Calculated properties

MS0 predicts that a two-dimensional (2D) nanosheet of ordered MoS₀.₆Se₁.₄ [Cm, #8] (1 monolayer) (remark: doubtful) has an ionisation energy of 5.7 eV. rVV10 predicts that a two-dimensional (2D) nanosheet of Bi₂In₃SbTe₉ [Cm, #8] (1 monolayer) has an ionisation energy of 5.4 eV. r²SCAN predicts that the half-Heusler HfRhAs(110) surface [F-43m, #216] (12.7 Å thick film) has an ionisation energy of 3.9 eV. HSE12 predicts that the (10-10) surface of Pb2Sn4S3Se3 [P-3m1] (10.8 Å film) has an ionisation energy of 4.9 eV. BEEF-vdW gives the (010) surface of Pb3Zn2S2Te3 [Cm] (8.2 Å film) an ionisation energy of 5.1 eV. PBEsol+D3(BJ) gives a two-dimensional (2D) nanosheet of ordered In₀.₅Ga₀.₅Se [Pmm2, #25] (2-layer) an ionisation energy of 5.6 eV. HISS+SOC gives the (100) surface of Pb4SnS5 [I4/m] (9.3 Å film) (remark: doubtful: the cells may differ in a second way, such as a distortion that only some of them made, so their differences needn't come from the stated change) an ionisation energy of 5.0 eV. HSE06 gives the NaLiZnTe₂(11-20) surface [P3m1, #156] (6.6 Å thick film) an ionisation energy of 5.6 eV. GGA-PBEsol predicts that the RbHS(100) surface [Cmcm, #63] (7.3 Å thick film) has an ionisation energy of 4.2 eV. LDA predicts that the InBN₂(110) surface [I-42d, #122] (9.5 Å thick film) has an ionisation energy of 5.3 eV. r²SCAN predicts that the MgCd₂Hg₂Te₅(100) surface [Imm2, #44] (9.2 Å thick film) has an ionisation energy of 5.4 eV. BLYP predicts that the Tl₂HfSe₃(010) surface [P2₁/m, #11] (5.9 Å thick film) has an ionisation energy of 5.0 eV. HSE06 predicts that the ordered Ge₀.₇₅Si₀.₂₅(110) surface [I-42d, #122] (slab thickness 4.0 Å, H-passivated) has an ionisation energy of 5.3 eV. r²SCAN gives the Cd₂Zn₂S₃Se(11-20) surface [R3m, #160] (6.0 Å thick film) an ionisation energy of 6.1 eV. HSE06 predicts that the Cs₂TeCl₄Br₂(100) surface [I4/mmm, #139] (15.1 Å thick film) has an ionisation energy of 6.7 eV. mTASK gives the Ag₂SiTe₃(010) surface [Cmc2₁, #36] (11.4 Å thick film) an ionisation energy of 5.0 eV. MS0 gives the In₂Ga₃P₄As(100) surface [Imm2, #44] (8.0 Å thick film) an ionisation energy of 5.3 eV. TASK predicts that the chalcopyrite CdSiSb₂(110) surface (6.7 Å thick film) has an ionisation energy of 4.9 eV. GGA-PBEsol gives the (001) surface of β-PbO2 [P42/mnm] (6.8 Å film) an ionisation energy of 6.8 eV. HISS predicts that a two-dimensional (2D) nanosheet of ScPS₄ [P-1, #2] (1 monolayer) has an ionisation energy of 7.6 eV. HSE06 predicts that the (10-10) surface of IrAlF6 [R-3] (4.3 Å film) has an ionisation energy of 8.5 eV. GGA-PBEsol predicts that the (010) surface of Ba2SeTe [Pmmn] (13.5 Å film) has an ionisation energy of 4.2 eV. GGA-PBEsol gives the (010) surface of MgGeN2 [P21/c] (9.8 Å film) an ionisation energy of 5.5 eV. WC gives the SnGe₄Si(100) surface [I-4m2, #119] (slab thickness 4.1 Å, H-passivated) an ionisation energy of 4.6 eV.